Calculated properties

r2SCAN+rVV10//rev-vdW-DF2 run on the reaction NH* + O* → OH* + N* on Al/Rh-terminated RhAl(110) (remark: not checked against measurements) finished: energy change of the surface reaction, each species adsorbed on its own = 1.05 eV
LAK with a full core hole on r2SCAN geometries run on In-Ga-O in the amorphous phase (In:Ga at. ratio 3:1), O atom (neighbours In at 2.09 Å (which has 5 O), In at 2.15 Å (6 O), Ga at 2.16 Å (5 O), In at 2.38 Å (6 O)), no defects, quench #4, broadening = 1 eV, energy calibrated to expt. ZnO peak (remark: such values missed their lab check; a learned potential made the glass) finished: leading-edge position of the O K-edge XAS at σ_abs = 0.25 Mb = 531.40 eV, O K-edge XAS centroid (528–548 eV) = 538.19 eV, X-ray absorption peak energy E_p (O K edge, 1st of 2 peaks) = 533.1 eV, E_peak (O K-edge XAS, 2nd of 2 peaks) = 537.0 eV
r²SCAN run on Ga-Zn-O in the amorphous phase (Ga:Zn at. ratio 1:5), Zn atom (bonded to 4 O; 3.93 Å from the defect) at interstitial H (charge -1; as a hydroxyl; nearest metals Zn at 2.5 Å, Zn at 2.5 Å, Zn at 2.6 Å, Zn at 2.6 Å and Zn at 3.1 Å) (remark: not checked against measurements; a learned potential made the glass; metals trap two of the electrons, and in HSE06 such forms are almost never as stable as charge +1; includes a lasting rearrangement of the glass; without the cell's charged background, about 0.2 eV higher per unit of positive charge; with the core hole its sign may differ) finished: initial-state Zn 1s core-level binding energy shift relative to the Zn average in the defect-free film = 0.07 eV, change in the atom's initial-state Zn 1s binding energy on introducing the defect = 0.11 eV
r2SCAN+rVV10 run on bare Co(0001), reaction MoO2Cl* → MoO2* + Cl* (further dissociation; following MoO2Cl2 → MoO2Cl* + Cl*; the grafted Mo is bonded to four Co of the surface), 0.84 nm² cell (remark: not checked against measurements) finished: E_act = 0.56 eV, reverse activation barrier E_a(rev) = 0.05 eV
r2SCAN molecular dynamics run on SiC in No. 186, lattice Si atom given an initial recoil energy, one simulation of a 67.5 eV primary knock-on atom with 4 bonds to carbon on one of the crystallographically distinct 4H sites, supercell of 192 atoms at 0 K, launched in the [-0.2 -0.8 1 0.35] direction, 54° from head-on to a bonded atom, along a line missing the silicon atom 4.3 Å ahead by 0.7 Å finished: recoil atom displacement after 36.25 fs = 3.40 angstrom, recoil atom displacement after 55.51 fs = 3.43 angstrom, recoil atom displacement after 82.53 fs = 4.07 angstrom, recoil atom displacement after 123.26 fs = 4.40 angstrom, recoil atom displacement after 184.46 fs = 3.57 angstrom, recoil atom displacement after 276.29 fs = 4.15 angstrom
rev-vdW-DF2 run on cyclo[CH2CH2CH2CHCH] adsorbed on Sc/Si-terminated ScSi(010) (axes c < a < b) (remark: this method missed its lab check; the program warned about an electronic state) finished: adsorption energy ΔE_ads (exothermic negative) = -0.86 eV, formation energy referenced to gas-phase CH4 and H2 = 3.95 eV
r2SCAN+rVV10 run on α-PbO2-type TiO2 with 2 Ce for Ti in 8 formula units, one quasi-random cell, stress-free, space group Pc (remark: not checked against measurements; the α-PbO2-type cell is partly reconstructed; the α-PbO2-type cell's phonons weren't tested) finished: average distance from Ti to its bonded neighbors = 1.928 angstrom, effective number of nearest neighbors around Ti = 5.1, average distance from Ce to its bonded neighbors = 2.248 angstrom, effective number of nearest neighbors around Ce = 6.1
HISS run on near-interfacial V_O in an amorphous Al2O3/InGaZn4O7 bilayer, both layers amorphous, d = 2.6 Å from interface 2 into a-InGaZn4O7, local coordination 3 × In (remark: one site in one model; a metastable level in HSE06; the glass itself may hold the carrier; the same calculation in HSE06 missed its lab check) finished: (+1/0) charge transition level above the VBM of amorphous InGaZn4O7 = 2.98 eV
r2SCAN with semicore states run on amorphous mixed oxide of indium, gallium and zinc in the atomic proportions 3:1:2, Zn atom (bonded to 4 O at 1.95 to 2.07 Å), no defects, quench #7 (remark: such values missed their lab check; a learned potential made the glass) finished: ⁶⁷Zn NMR quadrupolar coupling parameter C_Q = -15.1 MHz
r2SCAN-D4//ωB97X-D3(BJ) run on the gas-phase dissociative ionization e⁻ + GeCl3I → GeCl2I⁺ + Cl + 2 e⁻ (remark: not checked against measurements) finished: thermodynamic threshold energy at 0 K = 11.80 eV
r2SCAN-D4//ωB97X-D3(BJ) run on the gas-phase dissociation C2HF5 → C2F5 + H, parent molecule: pentafluoroethane (remark: not checked against measurements) finished: bond dissociation energy at 0 K = 4.12 eV
binary-encounter-Bethe (BEB) theory on Hartree-Fock orbitals with an ωB97M-V threshold run on gaseous Ti(C5Me5)(OMe), name: methoxo(pentamethylcyclopentadienyl)titanium (remark: not checked against measurements; Hartree-Fock's electronic state may differ from DFT's) finished: total electron-impact ionization cross section Q_ion(50 eV) = 30.0 Å², total electron-impact ionization cross section Q_ion(70 eV) = 31.9 Å², total electron-impact ionization cross section Q_ion(100 eV) = 31.3 Å², total electron-impact ionization cross section Q_ion(200 eV) = 25.0 Å², total electron-impact ionization cross section Q_ion(500 eV) = 14.8 Å², total electron-impact ionization cross section Q_ion(1000 eV) = 8.99 Å²